{"compound": "monoclinic intermetallic FePdMnNi", "space_group": "C2/m", "method": "HSE06", "density of states within about 0.4 eV of the Fermi level [states/eV per atom]": 0.350, "spin polarisation near the Fermi level [%]": -25.80, "largest spin moment on one atom [μB]": 3.818}
{"compound": "orthorhombic intermetallic Ti2NbRuAl4", "space_group": "Pmmm", "method": "SOGGA", "density of states within about 0.4 eV of the Fermi level [states/eV per atom]": 0.648}
{"compound": "PtNiPb2O6", "space_group": "R3", "method": "r²SCAN", "remark": "not the ground state", "density of states within about 0.4 eV of the Fermi level [states/eV per atom]": 0.235, "spin polarisation near the Fermi level [%]": -12.72, "largest spin moment on one atom [μB]": 1.633}
{"compound": "triclinic intermetallic Pt7In3", "space_group": "P-1", "system": "platinum-site gold (AuPt) (site 1 of 4), 1/21 substitution", "method": "r²SCAN", "density of states within about 0.4 eV of the Fermi level [states/eV per atom]": 0.467}
{"compound": "hexagonal yttrium nickel aluminum boride YNi3AlB", "space_group": "P6/mmm", "system": "neutral aluminum antisite on the yttrium site (AlY) (next to 6 B, 12 Ni and 2 Y), calculated in a cell of 36 atoms", "method": "BEEF-vdW", "density of states within about 0.4 eV of the Fermi level [states/eV per atom]": 0.585}
{"compound": "rhombohedral intermetallic WPt5", "space_group": "R32", "system": "neutral vacancy on the platinum sublattice (VPt) (next to 10 Pt and 2 W), calculated in a cell of 24 atoms", "method": "PBEsol", "density of states within about 0.4 eV of the Fermi level [states/eV per atom]": 0.837}
{"compound": "WGe2", "space_group": "I4/mmm", "system": "Pb substituting for W, 11.1% Pb", "method": "r²SCAN", "density of states within about 0.4 eV of the Fermi level [states/eV per atom]": 0.265}
{"compound": "Ba2CuGeSi2", "space_group": "Fmmm", "method": "PBEsol", "density of states within about 0.4 eV of the Fermi level [states/eV per atom]": 0.388}
{"compound": "hexagonal intermetallic Sc2ZrAl6", "space_group": "P6/mmm", "system": "neutral aluminum antisite on the scandium site (AlSc), calculated in a cell of 54 atoms", "method": "HSE06", "density of states within about 0.4 eV of the Fermi level [states/eV per atom]": 0.301}
{"compound": "tetragonal intermetallic Sc3Zn2In", "space_group": "P4/mmm", "method": "PBEsol", "density of states within about 0.4 eV of the Fermi level [states/eV per atom]": 0.752}
{"compound": "triclinic intermetallic PdAu2In4", "space_group": "P-1", "method": "LDA", "density of states within about 0.4 eV of the Fermi level [states/eV per atom]": 0.333}
{"compound": "tetragonal barium gold gallium silicide BaAu2GaSi", "space_group": "P4/nmm", "system": "neutral vacancy on the barium sublattice (VBa), calculated in a cell of 30 atoms", "method": "PBEsol", "density of states within about 0.4 eV of the Fermi level [states/eV per atom]": 0.502}
{"compound": "TaW7", "space_group": "P4/mmm", "system": "Zr substituting for Ta, 1 in 4", "method": "HSE06", "density of states within about 0.4 eV of the Fermi level [states/eV per atom]": 0.303}
{"compound": "orthorhombic intermetallic YNi3Zn2", "space_group": "Cmmm", "system": "yttrium-site lanthanum (LaY), 1/6 substitution", "method": "HSE06", "density of states within about 0.4 eV of the Fermi level [states/eV per atom]": 0.430}
{"compound": "PrBi2O4Br", "space_group": "P4/mmm", "system": "neutral O interstitial, 32-atom cell", "method": "r²SCAN", "density of states within about 0.4 eV of the Fermi level [states/eV per atom]": 0.296, "spin polarisation near the Fermi level [%]": 86.65, "largest spin moment on one atom [μB]": 1.808}
{"compound": "cubic zirconium oxide Zr4O", "space_group": "Pm-3m", "system": "neutral vacancy on the oxygen sublattice (VO), calculated in a cell of 40 atoms", "method": "AM05", "density of states within about 0.4 eV of the Fermi level [states/eV per atom]": 0.919}